First-principles data

When the reaction Rh(CH2CHCH2)3* → Rh(CH2CHCH2)2* + CH2CHCH2* on Rh(111) precovered with 7.6 CO per nm² (1.57 nm² cell) is calculated with optB88-vdW//rev-vdW-DF2 (remark: the same calculation in rev-vdW-DF2 missed its lab check on clean surfaces' barriers; the path may rise further; any barrier to entering the layer is left out; only an estimate, as no saddle converged), the transition-state energy relative to the gas-phase reactant is -1.83 eV.
We ran RPBE//rev-vdW-DF2 on the dissociation of adsorbed SiI₃N(CH₃)₂ into adsorbed N(CH₃)₂ and SiI₃ on Si-terminated hexagonal MoSi₂(101̄1) and found that its transition-state energy relative to the gas-phase reactant is 1.88 eV.
When the reaction Ni(CO)4* → Ni(CO)3* + CO* on Ni-terminated δ-Ni2Si(100) (axes b < a < c) precovered with 4.8 I per nm² (1.05 nm² cell) is calculated with r²SCAN+rVV10//rev-vdW-DF2 (remark: the same calculation in rev-vdW-DF2 missed its lab check on clean surfaces' barriers; the saddle has no imaginary mode on a rigid slab; the layer rearranges into a higher form than its reference, and a lower one may exist), the transition-state energy relative to the gas-phase reactant is -2.36 eV.
When the reaction Ir(C2H4)2(acac)* → Ir(C2H4)(acac)* + C2H4* on Ir(111) precovered with 7.4 O per nm² (1.61 nm² cell, acac: acetylacetonate) is calculated with r²SCAN+rVV10//rev-vdW-DF2 (remark: the same calculation in rev-vdW-DF2 missed its lab check on clean surfaces' barriers; any barrier to entering the layer is left out), the transition-state energy relative to the gas-phase reactant is -1.10 eV.
When the decomposition of CoH(PF₃)₄* to CoH(PF₃)₃* + PF₃* on N(CH₃)₂-covered Co/Si-terminated CoSi(100) at 2.6 N(CH₃)₂/nm² (1.56 nm² cell) is calculated with RPBE//rev-vdW-DF2 (remark: only an estimate, as no saddle converged), the transition-state energy relative to the gas-phase reactant is 3.02 eV.
We ran optB88-vdW//rev-vdW-DF2 on the dissociation of adsorbed AlCl₃ into adsorbed AlCl₂ and Cl on the Ti-covered, Al-terminated Al₃Ti(110) surface (17.9 Ti nm⁻²) (1.4 nm² cell) (remark: the same calculation in rev-vdW-DF2 missed its lab check on clean surfaces' barriers; the surface itself rearranges; the program warned about an electronic state) and found that its transition-state energy relative to the gas-phase reactant is -3.36 eV and its change in transition-state energy from the clean surface, with both energies relative to the gas is -1.57 eV.
We ran optB88-vdW//rev-vdW-DF2 on the elementary step CH₃CH₂I* → C₂H₅* + I* on I-covered Ru(0001) with 4.9 preadsorbed I atoms per nm² (1.02 nm² cell) (remark: the same calculation in rev-vdW-DF2 missed its lab check on clean surfaces' barriers; any barrier to entering the layer is left out; further bonds break past the saddle) and found that its transition-state energy relative to the gas-phase reactant is -0.51 eV.
When the reaction Al(N(CH3)2)2(iPr-amd)* → Al(N(CH3)2)(iPr-amd)* + N(CH3)2* on Al/Cu-terminated θ-CuAl2(101) (iPr-amd: N,N'-diisopropylacetamidinate) is calculated with RPBE//rev-vdW-DF2, the transition-state energy relative to the gas-phase reactant is 0.49 eV.